{"formula": "aluminum monoselenide", "sg": "Fm-3m", "xc": "OFR2", "formation energy per atom [eV atom⁻¹]": -0.46}
{"formula": "Sn2SiC", "sg": "P3m1", "case": "+1% uniaxial strain along [0001]", "xc": "HSE", "remark": "without LO-TO splitting", "top zone-centre optical mode [cm-1]": 549}
{"formula": "InGa3P3As", "sg": "Cm", "xc": "HSE", "remark": "doubtful: it includes the strain energy of another functional's geometry", "formation energy per atom [eV atom⁻¹]": -0.45}
{"formula": "Sc3Rh2Pt", "sg": "P4/mmm", "xc": "r²SCAN", "Drude plasma energy ħω_p averaged over directions [eV]": 5.392, "bare in-plane plasma frequency ωp,ab [eV]": 4.841, "Drude plasma frequency for light polarized along c [eV]": 6.353, "orientation-averaged ρλ product [10⁻¹⁶ Ω m²]": 11.54, "(ρλ)_ab [10⁻¹⁶ Ω m²]": 13.71, "c-axis resistivity scaling figure of merit (ρ0λ) [10⁻¹⁶ Ω m²]": 8.771}
{"formula": "NaAlAsH", "sg": "P63mc", "case": "+2% [11-20] uniaxial strain, lateral dimensions fixed", "xc": "DD-PBE0", "theoretical minimum direct energy gap [eV]": 3.316}
{"formula": "In2GaAl2Sb5", "sg": "I-4m2", "xc": "DD-r2SCANH+SOC", "theoretical VBM–CBM gap [eV]": 0.80}
{"formula": "MgZn2HgTe4", "sg": "Pm", "xc": "GGA-PBEsol", "average volume per atom [Å^3/atom]": 30.8}
{"formula": "CdSe", "sg": "Pmmn", "xc": "GGA-PBEsol", "lowest optical phonon frequency at Γ (imaginary shown as negative) [cm-1]": 25.04, "directionally averaged lattice thermal conductivity κL at 300 K [W/m·K]": 1.615, "isotropic average of the lattice thermal conductivity tensor at 300 K in the absence of isotopic disorder [W/m·K]": 1.626, "measured": "CdSe (hexagonal, P63mc): thermal conductivity 0.09 W/(cm K)"}
{"formula": "Zn4SeS2Te", "sg": "Cm", "xc": "LDA", "remark": "doubtful: it includes the strain energy of another functional's geometry", "energy relative to the composition-weighted average of Zn4S3Te and Zn4Se3Te in their Cm forms [meV atom⁻¹]": 8.587}
{"formula": "Ga4Al3P7", "sg": "R3m", "xc": "r²SCAN", "average volume per atom [Å^3/atom]": 20.4}
{"formula": "As2OS2", "sg": "Cmc21", "xc": "rVV10", "formation energy per atom [eV atom⁻¹]": -0.50}
{"formula": "Ta3Nb5AlGaGe2", "sg": "P1", "xc": "PET-MAD-S 1.6 (machine-learned potential)", "formation energy per atom [eV atom⁻¹]": -0.38}
{"formula": "BaClBr", "sg": "P4/nmm", "xc": "GGA-PBEsol", "relative permittivity εr (electronic contribution, averaged over directions)": 3.240, "static refractive index n(0) averaged over directions": 1.800, "extraordinary minus ordinary refractive index": -0.008}
{"formula": "TiRhAs", "sg": "F-43m", "xc": "GGA-PBEsol", "C44 [GPa]": 75.74, "polycrystalline Poisson's ratio ν (Hill average)": 0.345, "isotropic aggregate VP [km/s]": 5.785, "isotropic aggregate VS [km/s]": 2.814, "θD^el [K]": 369.8}
{"formula": "CaMgAu2", "sg": "P4/mmm", "xc": "AM05", "remark": "without LO-TO splitting", "top zone-centre optical mode [cm-1]": 242}
{"formula": "Ra2CdSeO6", "sg": "Fm-3m", "xc": "MGGAC", "me* [m_e]": 0.19}